Simulation summary

| Formula | Case | Theory | Remark | Quadrupole coupling C_Q of ⁷¹Ga [MHz] |
|---|---|---|---|---|
| amorphous Ga-Zn oxide (Ga:Zn = 5:1) | Ga atom (bonded to 5 O; 3.34 Å from the defect) at an O vacancy holding one H (charge +1; as H on metal; the missing O was bonded to 3 Ga; nearest metals Ga at 1.6 Å, Ga at 2.0 Å, Ga at 3.0 Å, Ga at 3.1 Å and Zn at 3.3 Å) | LAK on r2SCAN geometries | such values missed their lab check; a learned potential made the glass; includes a lasting rearrangement of the glass | -17.9 |
| amorphous In-Ga oxide (In:Ga = 1:5) | Ga atom (bonded to 5 O; to 4 O without the defect; 3.23 Å from the defect) at an O vacancy (charge +2; the missing O was bonded to 2 In and 2 Ga; nearest metals Ga at 1.7 Å, Ga at 2.2 Å, In at 2.5 Å, In at 2.9 Å and Ga at 3.1 Å) | LAK on r2SCAN geometries | such values missed their lab check; a learned potential made the glass; includes a lasting rearrangement of the glass; the sign means little, as η is near 1 | 10.4 |
| amorphous Ga₂O₃ (a-Ga₂O₃) | Ga atom (bonded to 5 O; 3.83 Å from the defect) at interstitial H (charge -1; as H on metal; nearest metals Ga at 1.6 Å, Ga at 2.8 Å, Ga at 2.9 Å, Ga at 3.0 Å and Ga at 3.2 Å) | HSE06 on r2SCAN geometries | such values missed their lab check; a learned potential made the glass; usually not the lowest form at this charge | 22.0 |
| amorphous gallium-zinc oxide (1:1 Ga:Zn) | Ga atom (bonded to 4 O; to 5 O without the defect; 2.75 Å from the defect) at interstitial H (charge -1; as a hydroxyl; nearest metals Ga at 2.5 Å, Zn at 2.6 Å, Zn at 2.7 Å, Ga at 2.7 Å and Ga at 3.6 Å) | LAK on r2SCAN geometries | such values missed their lab check; a learned potential made the glass; metals trap two of the electrons; includes a lasting rearrangement of the glass | -4.5 |